Relaxed structures from a DFT study of the aqueous cleavage of the Ti-O bond of TiF3-OSi(OH)3 (a cluster model of a silicate of Ti) by H2O2 (keeping its O-O bond); 3 further explicit waters

They can include metastable forms and fragments. Learned potentials proposed many of the starting structures.

The reactants' complex (3 F, 11 H, 9 O, 1 Si and 1 Ti atoms, singlet), relaxed in B3LYP-D4 in a continuum of water:
25
pbc="F F F"
O 0.767 -0.55 2.307
Si 0.062 0.831 1.777
O -1.559 0.525 1.729
O 0.417 2.009 2.85
O 0.64 1.14 0.309
Ti 0.805 1.525 -1.491
F -0.032 3.136 -1.471
F 0.771 1.393 -3.34
F 2.494 2.185 -1.425
O -1.566 -1.807 -0.633
O -2.362 -1.826 0.566
O 1.581 -0.454 -1.677
O 0.945 -2.266 0.181
O -1.157 0.628 -1.674
H 0.542 -0.902 3.183
H -2.174 1.243 1.512
H 0.129 2.92 2.686
H -0.668 -2.116 -0.327
H -2.135 -0.962 0.996
H 1.51 -0.872 -2.549
H 1.39 -1.155 -0.993
H 1.408 -3.113 0.27
H 0.995 -1.812 1.055
H -1.324 -0.264 -1.258
H -1.481 0.565 -2.586

The products' complex (3 F, 11 H, 9 O, 1 Si and 1 Ti atoms, singlet), relaxed in B3LYP-D4 in a continuum of water:
25
pbc="F F F"
O 2.505 -0.037 0.962
Si 1.012 -0.121 1.609
O 1.261 -0.027 3.215
O 0.227 -1.523 1.27
O 0.051 1.088 1.038
Ti 0.579 -0.426 -2.649
F 0.256 1.372 -2.674
F 2.201 -0.377 -1.778
F 0.863 -1.084 -4.283
O -1.152 -0.942 -2.105
O -0.084 -1.72 -1.476
O -2.16 0.346 -0.079
O 0.976 3 -0.492
O -2.593 -1.511 1.621
H 2.571 -0.14 -0.008
H 0.503 0.067 3.812
H 0.044 -1.669 0.311
H -1.315 0.725 0.351
H -1.836 -0.127 -0.917
H 0.456 1.857 0.53
H -2.461 -0.4 0.569
H -1.64 -1.734 1.697
H 1.936 3.126 -0.442
H 0.82 2.568 -1.354
H -3.019 -2.31 1.271

An intermediate (3 F, 11 H, 9 O, 1 Si and 1 Ti atoms, singlet), relaxed in B3LYP-D4 in a continuum of water:
25
pbc="F F F"
O -0.625 1.893 1.88
Si 0.855 1.234 1.578
O 1.074 -0.186 2.351
O 1.971 2.294 2.119
O 0.897 1.031 -0.033
Ti 1.008 0.566 -1.791
F 0.899 2.178 -2.584
F 0.742 -0.462 -3.341
F 2.808 0.395 -1.893
O 0.827 -2.635 -1.867
O 1.032 -1.562 -0.933
O -1.103 0.375 -1.74
O -2.378 0.19 0.572
O -0.665 -1.888 1.018
H -0.853 2.122 2.795
H 0.513 -0.93 2.033
H 2.904 2.032 2.147
H 0.671 -2.127 -2.695
H -0.979 -2.776 1.247
H -1.521 -0.213 -2.388
H -3.339 0.307 0.609
H -1.625 0.309 -0.888
H -1.98 0.898 1.127
H -1.46 -1.316 0.905
H 0.325 -1.729 -0.229

An intermediate (3 F, 11 H, 9 O, 1 Si and 1 Ti atoms, singlet), relaxed in B3LYP-D4 in a continuum of water:
25
pbc="F F F"
O -1.625 -0.62 1.482
Si -1.969 -0.211 -0.073
O -2.824 1.17 -0.014
O -2.797 -1.353 -0.876
O -0.493 -0.016 -0.781
Ti 0.949 -1.437 -1.799
F 1.837 -2.631 -2.838
F -0.525 -2.583 -1.573
F 0.883 -0.139 -3.102
O 2.325 -0.68 -0.813
O 1.749 -1.816 -0.092
O 0.712 2.296 -0.453
O 1.799 1.571 1.979
O 0.935 -0.812 2.086
H -2.328 -0.829 2.117
H -3.24 1.513 -0.819
H -2.228 -2.063 -1.24
H 1.373 2.465 -1.145
H 1.427 1.935 1.141
H -0.046 0.879 -0.679
H 0.117 3.063 -0.471
H 1.277 -1.253 1.21
H 1.286 0.165 2.086
H 1.463 2.143 2.688
H -0.059 -0.756 1.979

An intermediate (3 F, 11 H, 9 O, 1 Si and 1 Ti atoms, singlet), relaxed in B3LYP-D4 in a continuum of water:
25
pbc="F F F"
O 1.9 -0.114 -1.859
Si 2.071 0.272 -0.271
O 3.045 1.573 -0.231
O 2.638 -0.923 0.663
O 0.53 0.56 0.252
Ti -1.131 -0.815 1.382
F -2.15 0.501 0.51
F -0.977 -1.795 -0.311
F 0.454 -1.66 1.946
O -2.223 -1.163 2.85
O -2.404 -2.101 1.768
O -0.584 -0.749 -2.535
O -1.95 1.324 -2.053
O -0.565 0.803 2.735
H 2.662 -0.153 -2.458
H 3.416 1.866 0.616
H 1.96 -1.377 1.215
H -0.778 -1.257 -1.669
H -2.17 1.116 -1.117
H 0.031 1.276 -0.175
H 0.381 -0.495 -2.458
H 0.267 1.241 2.489
H -1.144 0.125 -2.441
H -2.798 1.379 -2.521
H -0.482 0.569 3.674

An intermediate (3 F, 11 H, 9 O, 1 Si and 1 Ti atoms, singlet), relaxed in B3LYP-D4 in a continuum of water:
25
pbc="F F F"
O 1.773 0.331 0.61
Si 0.916 1.583 0.012
O 0.549 1.388 -1.578
O 1.82 2.909 0.298
O -0.523 1.672 0.771
Ti -1.942 0.845 1.528
F -3.007 -0.103 0.374
F -1.92 0.911 3.338
F -3.149 2.242 1.443
O -1.046 -0.939 1.617
O 0.121 -0.975 2.462
O -0.51 -2.153 -0.525
O -1.524 -0.419 -2.103
O 2.114 -1.917 -0.834
H 1.972 -0.457 0.042
H 1.249 1.441 -2.247
H 1.447 3.787 0.125
H -0.72 -1.693 0.391
H 0.808 -0.538 1.903
H 0.486 -2.134 -0.651
H -0.908 -1.51 -1.231
H -0.847 0.292 -2.036
H -2.248 -0.127 -1.519
H 2.411 -1.84 -1.756
H 2.676 -2.599 -0.432

An intermediate (3 F, 11 H, 9 O, 1 Si and 1 Ti atoms, singlet), relaxed in B3LYP-D4 in a continuum of water:
25
pbc="F F F"
O 2.276 -0.522 0.37
Si 1.482 -1.224 -0.878
O 2.211 -1.039 -2.32
O 1.357 -2.808 -0.533
O 0.011 -0.473 -0.905
Ti -0.772 1.291 -1.898
F 0.964 1.375 -2.544
F -1.301 2.703 -2.898
F -1.927 0.129 -2.667
O -1.625 1.735 -0.308
O -0.344 2.415 -0.219
O -1.701 -1.428 0.701
O 0.807 1.373 1.711
O -1.288 0.09 2.947
H 3.165 -0.813 0.624
H 2.067 -0.17 -2.741
H 1.012 -3.421 -1.199
H -1.634 -0.902 1.536
H 0.169 1.942 0.605
H -0.707 -0.857 -0.26
H -2.603 -1.283 0.375
H -1.999 0.715 3.163
H 1.397 0.673 1.347
H 0.106 0.897 2.22
H -1.123 -0.399 3.77

An intermediate (3 F, 11 H, 9 O, 1 Si and 1 Ti atoms, singlet), relaxed in B3LYP-D4 in a continuum of water:
25
pbc="F F F"
O 0.01 2.043 2.153
Si 1.082 1.433 1.094
O 1.543 2.507 -0.058
O 2.304 0.898 2.022
O 0.442 0.216 0.181
Ti -1.367 0.296 -1.108
F -0.52 -1.139 -1.877
F -2.328 0.834 -2.592
F -1.66 1.826 -0.08
O -2.961 -0.608 -0.663
O -2.113 -0.816 0.479
O 1.327 -2.234 0.551
O -1.258 -3.205 0.574
O 0.107 1.549 -2.185
H 1.932 -2.518 -0.154
H 1.736 3.429 0.174
H 3.142 0.632 1.614
H -0.865 2.227 1.767
H -1.817 -1.814 0.46
H 0.786 -0.72 0.318
H 1.829 -2.335 1.377
H -0.316 2.191 -2.778
H -1.448 -3.732 -0.219
H -0.289 -3.024 0.544
H 0.703 2.064 -1.594

The products' complex (3 F, 11 H, 9 O, 1 Si and 1 Ti atoms, singlet), relaxed in B3LYP-D4 in a continuum of water:
25
pbc="F F F"
O 1.144 1.875 1.06
Si 1.384 0.465 1.873
O -0.012 -0.365 2.068
O 1.991 0.856 3.331
O 2.487 -0.385 1.024
Ti -0.926 -1.851 -1.736
F -0.589 -2.017 0.079
F -0.329 -3.537 -2.042
F -2.643 -2.207 -2.129
O -0.027 -1.065 -3.163
O 1.003 -0.971 -2.146
O -1.602 0.12 -1.268
O 0.729 1.544 -1.623
O -2.445 0.763 1.17
H 0.486 2.507 1.393
H -0.232 -1.042 1.387
H 2.062 0.172 4.014
H -1.68 0.449 1.696
H 1.036 0.029 -1.941
H -0.947 0.832 -1.448
H -1.976 0.313 -0.358
H 1.076 2.231 -2.212
H 0.97 1.797 -0.7
H -3.205 0.262 1.503
H 2.248 -0.773 0.168

The products' complex (3 F, 11 H, 9 O, 1 Si and 1 Ti atoms, singlet), relaxed in B3LYP-D4 in a continuum of water:
25
pbc="F F F"
O -0.652 4.089 -0.462
Si -0.583 2.504 -0.099
O -1.964 2.132 0.705
O 0.782 2.198 0.723
O -0.576 1.508 -1.409
Ti 0.957 -2.049 0.281
F 0.73 -0.416 1.172
F 1.854 -2.909 1.651
F 1.321 -3.29 -1.022
O -1.075 -2.191 -0.127
O -0.55 -2.906 1.008
O -2.715 -0.523 0.851
O 3.053 -1.35 0.021
O 0.921 -0.743 -1.463
H 0.126 4.536 -0.828
H -2.234 2.653 1.477
H 0.921 1.254 0.966
H -2.874 -0.737 1.784
H -2.452 0.428 0.84
H -1.358 1.455 -1.981
H -1.693 -1.456 0.277
H 0.721 -1.221 -2.283
H 3.739 -2 0.244
H 3.263 -1.024 -0.87
H 0.338 0.059 -1.457
